Simulation summary

## clean Si(001)-2×1, reaction GeH3C4H9(g) → GeH2C4H9* + H* (dissociative adsorption) at the two atoms of one dimer (bare Si and bare Si), 2.36 nm² cell
HSE06-D3(BJ)//r²SCAN+rVV10 results
remark: not checked against measurements
reactant adsorption energy (negative if bound): -1.01 eV
overall reaction energy, from the separated reactants to the product: -2.84 eV

## α-quartz SiO2(0001) with 9.7 geminal silanols per nm², surface O atom (bonded to H, and to O of the adsorbate; accepting an H bond from O, donating an H bond to O; 0.1 Å above the adsorbate-free surface's top heavy atom) beside reacted atomic O (turned into HO2 (with OH from the slab, on Si)), coverage 0.70 per nm²
r²SCAN on r²SCAN+rVV10 geometries results
remark: other products may be lower; less sure, as electrons probably drifted into a level that the hole pulls down
atoms-in-molecules (AIM) charge on O with the core vacancy present and its charge counted: -0.44 e

## gas-phase dissociation IMe → C5H7N2 (SMILES [CH2]n1[c-][n+](C)cc1) + H, parent molecule: 1,3-dimethylimidazol-2-ylidene
r²SCAN-D4//ωB97X-D3(BJ) results
remark: not checked against measurements
dissociation energy at 0 K: 3.81 eV

## amorphous indium-gallium oxide (3:1 In:Ga), In atom (bonded to 6 O; to 5 O without the defect; 2.76 Å from the defect) at interstitial H (charge +1; as a hydroxyl; nearest metals In at 2.7 Å, In at 2.8 Å, In at 2.8 Å, In at 3.0 Å and In at 3.0 Å)
DFT-r2SCAN results
remark: such values missed their lab check, which had only other elements; a learned potential made the glass; includes a lasting rearrangement of the glass
indium-115 quadrupolar coupling C_Q: -390 MHz
η$_{Q}$: 0.49